r2SCAN+rVV10 gives rutile-phase TiO2 containing 2 Ga and 1 Mo in place of Ti atoms per 8 formula units (lowest-energy atomic arrangement found, Imm2 after optimization at zero stress) (remark: not checked against measurements) a theoretical band gap of 2.0 eV. HSE06 on r2SCAN geometries gives an O atom (of a hydroxyl; neighbours In at 2.23 Å (which has 6 O), In at 2.26 Å (6 O), In at 2.29 Å (6 O); H at 0.973 Å; 0.97 Å from the defect) at interstitial H (charge -1; as a hydroxyl; nearest metals In at 2.7 Å, In at 2.9 Å, In at 2.9 Å, In at 3.0 Å and In at 3.2 Å) in non-crystalline In2O3 (remark: such values missed their lab check; a learned potential made the glass; the structure isn't a minimum in HSE06; it may ionize in a larger cell; metals trap two of the electrons, and in HSE06 such forms are almost never as stable as charge +1; includes a lasting rearrangement of the glass) a quadrupole coupling C_Q of ¹⁷O of -5.70 MHz and a field-gradient asymmetry η of 0.05. PBE0-D3(BJ)/SMD//B3LYP-D4 predicts that CH3COOH + Si(OH)(NH2)2(NHSiH3) → Si(OH)(NH2)2(OC(O)(CH3)) + SiH3(NH2) in water (purely implicit solvation in pure water, undissociated molecules at 1 M) (remark: checked against only a few measurements) has a Gibbs energy of reaction at 25 °C of -21.2 kJ/mol. PBE0-D3(BJ)/SMD//B3LYP-D4 gives Si-H bond cleavage in SiH(SiH3)2-H (Si cluster model) by aqueous F⁻ (3 added explicit waters, c(etchant) = 1 mol/L, along the associative path) (remark: this method missed its lab check) a Gibbs energy barrier at 25 °C (largest rise from the reactants or any minimum reached first) of 110.9 kJ/mol and a log10 of the Eyring rate per bond in s⁻¹ (25 °C, 1 mol/L of etchant) of -6.6. rev-vdW-DF2 gives Ru(10-11) with adsorbed cyclo-C(CHCH)CHCHCHCHCH (remark: this method missed its lab check) a formation energy (against CH4(g) and H2(g)) of 5.31 eV. rev-vdW-DF2 on r2SCAN+rVV10 geometries predicts that a single Bi atom on unsupported monolayer hexagonal BN with a one-ring, six-atom pore (remark: the same calculation in r2SCAN+rVV10 missed its lab check) has a binding energy (at its deepest site, against the free atom, positive if bound) of 4.75 eV and an energy relative to an adatom on the pristine sheet (at its deepest site) of -4.57 eV. r2SCAN+rVV10 gives one H2O molecule in porous OSG (SiCOH) with CH3/Si = 2/3 (Si27C18O45H54 cell) (lowest-energy interstitial site of one cell, centre 2.37 Å from the nearest pristine host atom, shortest contact with the host H···O 2.02 Å, static configuration) (remark: the glass is a bond-switching model) a harmonic wavenumber of the guest with the glass held still (7th highest mode) of 150 cm-1 and a harmonic wavenumber of the guest with the glass held still (8th highest mode) of 90 cm-1. HSE06 predicts that an O vacancy holding one H in amorphous Ga-Zn oxide (Ga:Zn = 1:1) (mean over sites) (remark: a learned potential made the glass; not checked against measurements; leaves out levels buried in the valence band, so may be too shallow; some of its traps are shallow in r2SCAN, and may ionise in a larger cell) has a filled Kohn-Sham defect level relative to the conduction band minimum (charge -1) of -1.60 eV. LAK on r2SCAN geometries predicts that an O atom (bonded to 2 Ga and 2 Zn at 1.92 to 2.01 Å) in non-crystalline In–Ga–Zn oxide with [In]:[Ga]:[Zn] = 1:3:6 (non-defective cell, melt-quench realization 4) (remark: such values missed their lab check; a learned potential made the glass) has a quadrupole coupling C_Q of ¹⁷O of 2.79 MHz. r2SCAN ΔSCF gives an O atom (neighbours Ga at 1.83 Å (which has 4 O), Ga at 2.02 Å (5 O), In at 2.29 Å (5 O), In at 2.49 Å (5 O); 2.78 Å from the defect) at an O vacancy holding two H (charge 0; as two H on metals; the missing O was bonded to 3 In; nearest metals In at 2.1 Å, In at 2.1 Å, In at 2.1 Å, Ga at 3.2 Å and Zn at 3.7 Å) in non-crystalline In–Ga–Zn oxide with [In]:[Ga]:[Zn] = 1:2:1 (remark: not checked against measurements; a learned potential made the glass) a core-level O 1s binding-energy shift (relative to its element's mean in the defect-free film) of -0.03 eV. r2SCAN with HSE06 band edges predicts that Bi(Hf) in HfO2 (hafnium oxide) (Pca21) (remark: spin-orbit coupling matters here, and is left out; the host's gap may be too narrow; this method missed its lab check) has a transition level above valence band (+1/-1) of 1.92 eV and a transition level below conduction band (+1/-1) of 4.16 eV. RPBE//r2SCAN+rVV10 gives butylphosphonic acid adsorbed on bare Cu(111) (1.48 nm² cell) (remark: not checked against measurements) a molecular adsorption energy (negative if bound) of 0.22 eV. r2SCAN+rVV10 gives polar orthorhombic (Pca21) Hf0.5Zr0.5O2 with V on 12.5% of the cation sites and compensating vacancies on 3.12% of the cation sites (stress-free, one quasi-random Zr14Hf13V4O64 cell, uniform polarization reversal with oxygen crossing the cation planes, through Pbcm) a mean travel of the anions relative to the cations of 0.870 Å and an effective charge of an anion over its travel of -2.05 e. r2SCAN+rVV10 gives a C atom (bonded to 3 H and Si; one of 3 alike) of intact adsorbed SiMe3(OMe) on bare Pnma-NiSi(010) (shortest cell edge along b) (adsorbate coverage of 0.89 per nm²) (remark: the thin slab distorts; the surface is metastable, as it has a lower form) a shortest bond length C-H of 1.09 Å, a longest bond length C-H of 1.10 Å, a bond length C-Si of 1.85 Å and a height above the adsorbate-free surface's top heavy atom of 2.7 Å. r2SCAN predicts that wurtzite AlN with In on 33.3% of the cation sites ((0001) film at +1% biaxial strain, one quasi-random Al32In16N48 cell) (remark: not checked against measurements) has a lattice constant a of 3.280 Å and a lattice constant c of 5.202 Å. HSE06 predicts that the B(Si)–Ga(Si) pair in alpha-quartz silica (charge -1, spin 1/2, about C1 symmetry, nucleus: O with 1 B at 1.53 Å and 1 Ga at 1.91 Å, with the most spin) has a net p spin on the atom (in its PAW sphere) of 0.691 electrons. r2SCAN+rVV10 on rescaled rev-vdW-DF2 geometries gives Sc incorporated at one Si lattice site in the uppermost plane of the Si-terminated (111) facet of C54 TiSi2 (a < b < c setting) (remark: the same calculation in rev-vdW-DF2 missed its lab check on pure metals; the clean surface is partly reconstructed) a substitution energy (Sc taken from solid Sc, Si returned to solid Si) of 0.13 eV and a segregation energy (from the like site 4.4 Å deep, negative if this site is favored) of -0.83 eV. ωB97M-V/SMD//B3LYP-D4 predicts that HF2⁻-mediated Si–N bond scission in aqueous solution at a Si(OH)-NH vertex of the Si4(NH)6 cage (silicon nitride cluster model, H on the other vertices) (microsolvated by 3 additional H2O, c(etchant) = 1 mol/L, direct path without an adduct) (remark: this method missed its lab check) has a Gibbs energy of the reactant complex relative to the separated reactants (25 °C) of 13.1 kJ/mol, a Gibbs energy of the transition state relative to the separated reactants (Si-F forms and Si-N breaks, 25 °C) of 37.0 kJ/mol and a Gibbs energy of the product complex relative to the separated reactants (25 °C) of -100.8 kJ/mol. PBE0-D3(BJ)//ωB97X-D3(BJ) predicts that gaseous InMe3(NMe3) (name: trimethyl(trimethylamine)indium) (remark: not checked against measurements; the ion is at best metastable; a dipole-bound anion wouldn't show in this basis) has an adiabatic electron affinity (the anion is in loosely held pieces) of -0.37 eV. PBEsol ΔSCF on r2SCAN+rVV10 geometries gives a C atom (bonded to 2 H, C and Al; C-C 1.53 Å, C-Al 1.99 Å; one of 2 alike) of intact adsorbed AlEt3 on p(2×2) asymmetric-dimer reconstruction of clean Si(100) (adsorbate coverage of 0.85 per nm²) (remark: not checked against measurements; at best metastable, as a reacted form is lower) a core-level C 1s binding-energy shift (relative to C bonded to 2 H, C and Al in gaseous AlEt3) of -1.45 eV. LAK with a full core hole on r2SCAN geometries gives an O atom (neighbours Ga at 1.80 Å (which has 4 O), Zn at 1.99 Å (4 O), In at 2.17 Å (5 O)) in low-density non-crystalline InGaZnO4 (mass density 5.53 g/cm³) (melt-quench model no. 4, without defects, 1 eV smearing, energy calibration from the experimental ZnO peak position) (remark: not checked against measurements; a learned potential made the glass) a peak cross-section of the O K-edge absorption (1st of 3 peaks) of 0.79 Mb, a peak cross-section of the O K-edge absorption (2nd of 3 peaks) of 0.70 Mb and a peak cross-section of the O K-edge absorption (3rd of 3 peaks) of 0.76 Mb. HSE06 ΔSCF on r2SCAN geometries predicts that Al(i) in alpha-alumina (charge -1, atom: Al with 3 O at 1.90 to 1.92 Å and 2 Al at 2.23 to 2.30 Å, part of the defect) (remark: such values missed their lab check, which had only other elements) has a core-level Al 2p binding-energy shift (relative to the perfect crystal) of -4.41 eV. scalar-relativistic Hartree-Fock gives the isolated neutral N–Al diatomic system (lowest-lying state found, measured from the free-atom dissociation limit) (remark: not checked against measurements) an interaction energy (1.3 Å apart) of 4.882 eV, an interaction energy (1.4 Å apart) of 2.534 eV and an interaction energy (1.5 Å apart) of 0.988 eV. RPBE//r2SCAN+rVV10 predicts that the removal of one surface atom as AlH3(g) on Al(110) + 4.4 H/nm² (adsorbed on the bare surface) (0.90 nm² surface cell) (remark: not checked against measurements; a rebuilt layer, which a real surface needn't reach; an upper bound) has a removal energy (at the easiest site found, with any ligands taken from the surface) of 1.10 eV.